Computed values

AuPS2 [No. 6]; SevenNet-l3i5+D3(BJ) (machine-learned potential) (remark: doubtful: it relaxed to a cell whose proportions differ from the given one's by over 8%); lowest optical-branch frequency at the BZ center (negative for an imaginary mode) 79.34 cm^-1
anhydrite (CaSO4) [Cmcm]; PBEsol; lowest optical-branch frequency at the BZ center (negative for an imaginary mode) 59.88 cm^-1
CuSiS3 [C2/m]; r2SCAN+rVV10; lowest optical-branch frequency at the BZ center (negative for an imaginary mode) 60.53 cm^-1
Co2FePb [Fm-3m]; AM05; lowest optical-branch frequency at the BZ center (negative for an imaginary mode) 148.1 cm^-1
Ti3Pt3SnSi2 [No. 44]; PBEsol; lowest optical-branch frequency at the BZ center (negative for an imaginary mode) 99.18 cm^-1
InGaPBi [No. 156]; PBEsol; lowest optical-branch frequency at the BZ center (negative for an imaginary mode) 33.42 cm^-1
BaSrAl2Ga2O8 [No. 147], +1% equibiaxial strain in (0001), other strain components zero; r2SCAN; lowest optical-branch frequency at the BZ center (negative for an imaginary mode) 64.38 cm^-1; mean electronic dielectric constant ε∞ 3.062; n∞ (orientational average) 1.750; ne − no -0.049
AuBiTe2 [No. 166]; PET-MAD-S 1.6 (machine-learned potential); lowest optical-branch frequency at the BZ center (negative for an imaginary mode) 52.86 cm^-1
SbP3 [No. 146]; r2SCAN; lowest optical-branch frequency at the BZ center (negative for an imaginary mode) 147.0 cm^-1; mean phonon thermal conductivity κph at a temperature of 300 K 11.53 W/(m K); phonon thermal conductivity κph in the plane normal to c at room temperature 11.26 W/(m K); phonon thermal conductivity along the c-axis at room temperature 12.07 W/(m K); orientation-averaged phonon thermal conductivity at room temperature for isotopically pure material 11.60 W/(m K)
Zn3HgS3Te [No. 25]; r2SCAN; lowest optical-branch frequency at the BZ center (negative for an imaginary mode) 18.78 cm^-1
strontium metavanadate [No. 12], (010) in-plane biaxial strain of +0.8%; r2SCAN+D3(BJ); lowest optical-branch frequency at the BZ center (negative for an imaginary mode) 89.16 cm^-1; mean electronic dielectric constant ε∞ 4.590; n∞ (orientational average) 2.142
CuBOSe [No. 9], under 6 GPa; PBEsol; lowest optical-branch frequency at the BZ center (negative for an imaginary mode) 48.80 cm^-1; mean electronic dielectric constant ε∞ 8.696; n∞ (orientational average) 2.949